crystal & space group & case & method & remark & result \\
\hline
La2AuZn16 & R3m & 197Au Mössbauer spectrum & r²SCAN & - & quadrupole splitting (Au) -0.52 mm/s; field gradient Vzz (Au) -4.90 ×10²¹ V/m²; field gradient's asymmetry (Au) 0.00 \\
CoRh2Ir & I-4m2 & 193Ir Mössbauer spectrum & r²SCAN & - & quadrupole splitting (Ir) 0.37 mm/s; field gradient Vzz (Ir) 2.42 ×10²¹ V/m²; field gradient's asymmetry (Ir) 0.00 \\
SrN & C2/m & at 300 K & r²SCAN & - & heat capacity weighted anharmonic linewidth percent of frequency 2.9 \\
Fe₀.₇₆B₀.₁₅Zr₀.₀₉ glass & - & - & r²SCAN & a learned potential made the glass; the density missed its lab check & mean coordination by solid-angle shells 12.155; mean bond length by solid-angle shells 2.563 Å \\
rock-salt CaS & Fm-3m & Mn on Ca's site, in the growth that favours it most & r2SCAN with HSE06 band edges & - & formation energy with Fermi level in mid gap 0.50 eV \\
intermetallic Cu₆AuAl₂ & P-1 & - & r²SCAN & - & field gradient Vzz (Au) 8.08 ×10²¹ V/m²; field gradient's asymmetry (Au) 0.89; quadrupole coupling size (Au) 107 MHz; highest NQR line (Au) 60.2 MHz \\
yttrium gold sulfide Y₃AuS₆ & P-1 & - & r²SCAN & - & rms displacement along one axis at 298 K (Y) 0.100 Å; rms displacement along one axis at 298 K (Au) 0.081 Å; rms displacement along one axis at 298 K (S) 0.095 Å \\
Na₃BP₂ & P2₁/c & boron interstitial & HSE & further charges may be stable & transition level above valence band (-2/-3) 2.61 eV; transition level below conduction band (-2/-3) 0.00 eV \\